Computed values

1. adsorbed N$_2$O → adsorbed N$_2$ + adsorbed O on Ru(0001) bearing 1.9 adsorbed chd per nm², 1.59 nm² cell, chd: 1,3-cyclohexadiene: r2SCAN+rVV10//rev-vdW-DF2 (remark: not checked against measurements) reaction energy (each species adsorbed separately) -2.56 eV
2. hydroxylated monoclinic HfO2(-111), with 2.3 terminal OH and 2.3 bridging OH per nm², reaction O-H* + ZrBr4 → O-ZrBr3* + HBr (first ligand exchange), 1.31 nm² cell: rev-vdW-DF2//r2SCAN+rVV10 (remark: not checked against measurements; other bonds change too) reaction energy (from the separated reactants to the separated products) -1.03 eV, reaction energy (from the separated reactants to the adsorbed products, before desorption) -1.62 eV, desorption energy of the gaseous product 0.59 eV
3. Ta(CH$_3$O)$_5$(NH$_3$)* → Ta(CH$_3$O)$_4$(NH$_3$)* + CH$_3$O* on the N-terminated ε-TaN(10$\bar{1}$1) surface: RPBE//rev-vdW-DF2 (remark: this method puts whole depositions too far uphill) reaction energy (each species adsorbed separately) -1.58 eV
4. bare Cu2O(111), etch step SOCl2(g) → Cl (on 1 Cu) + SOCl (on 3 Cu), with the surface's Cu-Cu and Cu-Cu formed, and Cu-Cu, Cu-Cu, Cu-Cu and Cu-Cu parted (SOCl2 breaking its S-Cl bond), 1.24 nm² cell: RPBE//r2SCAN+rVV10 (remark: not checked against measurements; the surface is metastable, as it has a lower form) reaction energy (from the separated reactants to the product) -0.81 eV
5. NH$_2$/OH/NH-terminated a-Si$_2$N$_2$O (1.7, 3.4 and 3.4 groups/nm², respectively), etch step (*N)(*O)2Si(NH2) + HF(g) → (*N)(*O)SiF(NH2) + *OH (HF breaking the Si-O back bond, with a neighbouring group of the surface as the proton's relay), 1.18 nm² slab cell, reaction at the Si with starting bonds of 1.63 and 1.64 Å to O and 1.71 and 1.72 Å to N, of which the 1.63 Å one is cleaved: RPBE//r2SCAN+rVV10 (remark: not checked against measurements; its edge-sharing tetrahedra may be unusually reactive; one patch of a glass that a learned potential made; one site of one small amorphous model; the surface is metastable, as it has a lower form) reaction energy (from the separated reactants to the product) 0.14 eV
6. pristine GaAs(110), etch step (*As)2(*AsH)GaCl → the surface without it + GaCl(g) (GaCl leaving; once the site has reacted with 1 HCl), 1.35 nm² supercell: HSE06-D3(BJ)//r2SCAN+rVV10 (remark: not checked against measurements) reaction energy (to the separated products) 3.05 eV, desorption energy of the gaseous product 1.24 eV
7. dissociation step *Ir(CH$_2$CHCH$_2$)$_2$ → *Ir(CH$_2$CHCH$_2$) + *CH$_2$CHCH$_2$ on the (100) facet of Ir: RPBE//rev-vdW-DF2 (remark: this method puts whole depositions too far uphill) reaction energy (each species adsorbed separately) -0.26 eV
8. the reaction Si3H8* → SiH3SiH2SiH2* + H* on Si-terminated tetragonal MoSi2(112) precovered with 6.5 Br per nm², 1.24 nm² cell: r2SCAN+rVV10//rev-vdW-DF2 (remark: not checked against measurements; the surface itself rearranges; the layer rearranges into a higher form than its reference, and a lower one may exist; the layer has a lower arrangement that the search missed) reaction energy (each species adsorbed separately) -0.13 eV
9. reaction Al(CH3CH(CH2)CH3)3Cl* + NiCl* → Al(CH3CH(CH2)CH3)2Cl* + Ni(CH3CH(CH2)CH3)Cl* on Al-terminated NiAl(100): RPBE//rev-vdW-DF2 (remark: this method puts whole depositions too far uphill) reaction energy (each species adsorbed separately) -0.63 eV
10. the reaction Ru(Me-amd)2(CO)2* → Ru(Me-amd)(CO)2* + Me-amd* on Ru/Si-terminated CsCl-type RuSi(110), Me-amd: N,N'-dimethylacetamidinate: r2SCAN+rVV10//rev-vdW-DF2 (remark: this method puts whole depositions too far uphill) reaction energy (each species adsorbed separately) -2.81 eV
11. reaction Al(CH3CH(CH2)CH3)* + H* → Al* + CH3CH(CH3)CH3* on Al/Cu-terminated θ-CuAl2(101): rev-vdW-DF2 (remark: this method puts whole depositions too far uphill) reaction energy (each species adsorbed separately) -0.16 eV
12. Si$_{30}$B$_8$O$_{72}$ model of borosilicate glass with four B for every 15 Si, reaction Si-O + H2 → Si-H + H-O of one molecule with one Si-O bond, a single typical 1.63 Å bond between the attacked Si (bound to 4 O) and the leaving O (bound to 2 Si, bond angle 126°): rev-vdW-DF2 on r2SCAN+rVV10 geometries (remark: the same calculation in r2SCAN+rVV10 missed its lab check on reaction energies; the glass is a bond-switching model) reaction energy (from the free gas and the empty glass, negative if favourable) 1.44 eV